Simulation summary

SrAl₃Si [I4mm, no. 107] by DFT-r2SCAN => CIE L* 81, a* coordinate in CIELAB color space -3, CIELAB b* 0.00, CIELAB chroma C* 3
Co₃Ge [Fm-3m, no. 225] by DFT-r2SCAN => CIE L* 83, a* coordinate in CIELAB color space -8, CIELAB b* 19, CIELAB chroma C* 20
Ir2PdZn8 [Cmmm] by DFT-r2SCAN => CIE L* 81, a* coordinate in CIELAB color space 0.00, CIELAB b* 6, CIELAB chroma C* 6
HoCu4In [F-43m] by DFT-r2SCAN => CIE L* 87, a* coordinate in CIELAB color space 0.00, CIELAB b* 6, CIELAB chroma C* 6
Mg₂Rh₃In₂ [R-3m, no. 166] by DFT-r2SCAN => CIE L* 80, a* coordinate in CIELAB color space 0.00, CIELAB b* 15, CIELAB chroma C* 15
MgRhPtSn [I-4m2, no. 119] by DFT-r2SCAN => CIE L* 73, a* coordinate in CIELAB color space 4, CIELAB b* 1, CIELAB chroma C* 4
Y₂RuSn [P4/mmm, no. 123] by DFT-r2SCAN => CIE L* 78, a* coordinate in CIELAB color space 0.00, CIELAB b* 3, CIELAB chroma C* 3
Nb5As3 [Pnma] by DFT-r2SCAN => CIE L* 78, a* coordinate in CIELAB color space 1, CIELAB b* 3, CIELAB chroma C* 3
PdSb₄ [P2₁/c, no. 14] by r2SCAN+rVV10 => CIE L* 79, a* coordinate in CIELAB color space 1, CIELAB b* 0.00, CIELAB chroma C* 1
alpha-MnAs by DFT-r2SCAN => CIE L* 78, a* coordinate in CIELAB color space 2, CIELAB b* 11, CIELAB chroma C* 11
Pd5Bi2Se2 [C2/m] by DFT-r2SCAN => CIE L* 80, a* coordinate in CIELAB color space -1, CIELAB b* 2, CIELAB chroma C* 2
W₂Ir₃Ga [P4/mmm, no. 123] by DFT-r2SCAN => CIE L* 80, a* coordinate in CIELAB color space 0.00, CIELAB b* 0.00, CIELAB chroma C* 0.00
Zr₂NiRh₅ [Pbam, no. 55] by DFT-r2SCAN => CIE L* 76, a* coordinate in CIELAB color space -1, CIELAB b* -8, CIELAB chroma C* 8
Y₄PtAl [F-43m, no. 216] by DFT-r2SCAN => CIE L* 79, a* coordinate in CIELAB color space -4, CIELAB b* -1, CIELAB chroma C* 4
CaAu2GaSn [P4/nmm] by DFT-r2SCAN => CIE L* 82, a* coordinate in CIELAB color space 1, CIELAB b* 7, CIELAB chroma C* 7
Nb₄MoGe₃ [I4/mcm, no. 140] by DFT-r2SCAN => CIE L* 79, a* coordinate in CIELAB color space 2, CIELAB b* 2, CIELAB chroma C* 3
Cu₂HgSnTe₂Se₂ [Fmm2, no. 42] by r2SCAN+rVV10 => CIE L* 63, a* coordinate in CIELAB color space 0.00, CIELAB b* 1, CIELAB chroma C* 1
Nb₂BeB [Amm2, no. 38] by DFT-r2SCAN => CIE L* 76, a* coordinate in CIELAB color space 1, CIELAB b* 3, CIELAB chroma C* 3
TaNb₄Zn [P4/mmm, no. 123] by DFT-r2SCAN => CIE L* 81, a* coordinate in CIELAB color space -1, CIELAB b* 5, CIELAB chroma C* 5
MgRh₂Si [Fm-3m, no. 225] by DFT-r2SCAN => CIE L* 73, a* coordinate in CIELAB color space 2, CIELAB b* -3, CIELAB chroma C* 4
La₂RhAgGa [P2₁/m, no. 11] by DFT-r2SCAN => CIE L* 78, a* coordinate in CIELAB color space 0.00, CIELAB b* 4, CIELAB chroma C* 4
bct Sn [I4/mmm, no. 139] by DFT-r2SCAN => CIE L* 94, a* coordinate in CIELAB color space 2, CIELAB b* 0.00, CIELAB chroma C* 2
YIrAl₅ [P4/mmm, no. 123] by DFT-r2SCAN => CIE L* 77, a* coordinate in CIELAB color space -3, CIELAB b* 5, CIELAB chroma C* 6
Zr3NiIr2Zn2Ga [Amm2] by DFT-r2SCAN => CIE L* 79, a* coordinate in CIELAB color space -1, CIELAB b* 0.00, CIELAB chroma C* 1